Computed values

compound, space group, system, method, remark, result
reaction Ru(acac)2(CO)2* + O* → Ru(CH3C(O)CHC(CH2)O)(acac)(CO)2* + OH* on Ru(10-15) precovered with 5.9 O per nm², -, "1.69 nm² cell, acac: acetylacetonate", RPBE//rev-vdW-DF2, "the layer rearranges into a higher form than its reference, and a lower one may exist; the search may have missed a lower arrangement of the layer", energy barrier measured from the isolated adsorbed reactants 1.53 eV
"tetragonal P42/nmc Hf₀.₅Zr₀.₅O₂ with Si and Ce substituting 3.12% and 3.12% of the cations, respectively", -, "stress-free, one quasi-random Hf15Zr15SiCeO64 cell", PBEsol, "the same calculation in r2SCAN+rVV10 missed its lab check; the tetragonal cell is distorted, and is tetragonal only on average", "εr^S (static, mean) 40.4; lowest principal static dielectric constant at constant strain 21.1; intermediate principal low-frequency dielectric constant at constant strain, ionic plus electronic 43.3; maximum principal value of the clamped static dielectric tensor (constant strain) 56.9"
non-crystalline In-Ga oxide of metal composition In:Ga = 2:1, -, "O atom (of a hydroxyl; neighbours In at 2.09 Å (which has 5 O), In at 2.14 Å (6 O), In at 2.55 Å (6 O); H at 0.992 Å; 0.99 Å from the defect) at interstitial H (charge +1; as a hydroxyl; nearest metals In at 2.5 Å, In at 2.5 Å, In at 2.8 Å, In at 3.0 Å and In at 3.1 Å), 1 eV broadening, energy scale calibrated to ZnO's measured peak", LAK with a full core hole on r²SCAN geometries, such values missed their lab check; a learned potential made the glass, photon energy at which the O K-edge absorption cross section first reaches 0.25 Mb 533.48 eV; center of gravity of the O K-edge absorption from 528 to 548 eV 539.33 eV; O K-edge NEXAFS peak position (1st of 3) 535.0 eV; position of the 2nd of 3 oxygen K-edge absorption peaks 537.5 eV; energy of the 3rd of 3 absorption maxima at the oxygen K edge 540.0 eV
Al₂O₃ layer on the 4H-SiC(0001) surface, -, C atom (bonded to 4 Si at 1.86 to 1.91 Å; 2.2 Å from the defect's centre; 3.9 Å into the 4H-SiC from the interface at the Si face (0001) of 4H-SiC) at interstitial H (charge -1; 5.2 Å into the 4H-SiC from the interface at the Si face (0001) of 4H-SiC) in a stack, r²SCAN ΔSCF on HSE06 geometries, atoms' shifts narrowly missed their lab check; one small model of the interface, C 1s chemical shift relative to the same atom in the absence of the defect -0.64 eV
*HCOOH → *HCOO + *H over Pt(111), -, -, optB88-vdW//rev-vdW-DF2, the same calculation in rev-vdW-DF2 missed its lab check, energy barrier for the surface reaction from the adsorbed initial state 0.52 eV; saddle-point energy with respect to the gaseous reactant -0.12 eV
amorphous In-Ga oxide (In:Ga = 3:1), -, nearest metal to an H on metal at an O vacancy holding one H (charge +1), r²SCAN ΔSCF, not checked against measurements; a learned potential made the glass; some sites include a lasting rearrangement of the glass, 1σ of the In 3d CLS (N = 14 sites with In as that atom) 0.18 eV
wurtzite GaN, P63mc, "Li on Ga's site next to P on N's site, charge -1, spin 1/2, about C3v symmetry, nucleus: Ga with 4 N at 1.94 to 1.95 Å, 4.72 Å from the atom with the most spin, mean of 6 alike", HSE06, the isotropic part lacks core polarization, principal value of A(⁶⁹Ga) closest to zero -2.97 MHz; middle principal value of A(⁶⁹Ga) by magnitude -4.74 MHz; gallium-69 hyperfine parameter along the principal axis of strongest coupling -5.03 MHz
gas-phase reaction MoCp2 + Si(OH)(NH2)3 → MoH(OSi(NH2)3)Cp2, -, second reactant: a molecular model of a silanol on nitride; surface modeled: silicon nitride, r²SCAN-D4//ωB97X-D3(BJ), not checked against measurements, H(TS) − H(separated reactants) at 298 K on the triplet (S = 1) surface 89.0 kJ/mol
a-InGaZnO (In:Ga:Zn = 2:1:2), -, "O atom (bonded to 3 In and 1 Zn; 3.07 Å from the defect) at an O vacancy (charge +2; the missing O was bonded to 2 In and 1 Zn; nearest metals In at 2.2 Å, In at 2.3 Å, Zn at 2.5 Å, Zn at 2.9 Å and Ga at 3.5 Å)", r²SCAN, "not checked against measurements; a learned potential made the glass; without the cell's charged background, about 0.2 eV higher per unit of positive charge; with the core hole its sign may differ", O 1s BE shift (initial state only) vs. mean O BE of the defect-free film 0.58 eV; change in the atom's initial-state O 1s binding energy on introducing the defect 0.54 eV
gaseous CoCp(C2Me2), -, name: (2-butyne)(cyclopentadienyl)cobalt, ωB97M-V without VV10//ωB97X-D3(BJ), a ground state's spin is unsure, total dipole moment 1.94 D
B3 aluminum monophosphide, -, substitutional vanadium on the Al site, HSE06, a charge may not be stable; this method missed its lab check, most positive thermodynamically stable charge state 1 e
amorphous InGaZnO4 with 6.9 OH per nm², -, "reaction O-ZnMe* + H2O → O-Zn(OH)* + CH4 (co-reactant's ligand exchange; following O-H* + ZnMe2 → O-ZnMe* + CH4; the grafted Zn is bonded to two O of the surface), 1.16 nm² cell", transition-state theory on HSE06-D3(BJ)//r²SCAN+rVV10, r2SCAN+rVV10 missed its lab check on barriers; a lower path may exist; one patch of a glass that a learned potential made; the barrier may be largely the molecule's release from another site, "log10 surface reaction rate constant (s⁻¹, from the adsorbed state, 400 °C) 1.8"
hexagonal lanthanum sesquioxide, P3̄m1, "Hᵢ–Sr_La pair, charge 0, C1 symmetry, local vibrational mode: the 2nd highest of 3, a bend or wag of H across its bond to O", r²SCAN, -, mode kinetic energy fraction on the defect H 0.99; polar angle θ of the displacement relative to c (defect H) 86 °
"aqueous cleavage of the Si-C bond of SiF₃-C₂H₅ (a cluster model of a low-k film, as made or after a plasma) by acid hydrolysis with H₃O⁺", -, "3 further explicit waters, etchant at 1 mol/L, associative path", ωB97M-V/SMD//B3LYP-D4, "this method missed its lab check; probably too high, as the hydronium must stay beside the bond", "gas-phase electronic energy component of the Gibbs free energy of activation at 25 °C 198.2 kJ/mol; continuum solvation component of the Gibbs free energy barrier at 25 °C -81.2 kJ/mol; vibrational zero-point term in the activation Gibbs energy at T = 25 °C 4.2 kJ/mol; ΔH‡_thermal (25 °C, excl. ZPE) -7.0 kJ/mol; ΔG‡ − ΔH‡ at 25 °C (entropic term, −TΔS‡) 68.0 kJ/mol"
diffusion of the pair of substitutional B and a vacancy on Si sites in bulk C54 TiSi2, -, -, RPBE, the same calculation in r2SCAN missed its lab check, activation barrier for migration 0.87 eV
hydroxylated m-HfO₂(1̄11) with 2.3 terminal and 2.3 bridging OH groups per nm², -, "band of the antisymmetric Mo-C stretch of C bonded to Mo and O (the lower in wavenumber of 2 such; 2 modes per cell) at the reacting site after the step Mo(CO)6 → Mo(CO)5* + CO, 1.3 nm² cell", rev-vdW-DF2, not checked against measurements; the product may have lower forms, IR band intensity per simulation cell (electric field along the surface normal) 1.2 km/mol